- Os3IrB4 (Amm2): r2SCAN meta-GGA formation energy with respect to competing phases 18 meV atom⁻¹, DOS at the Fermi level 0.22 per eV per atom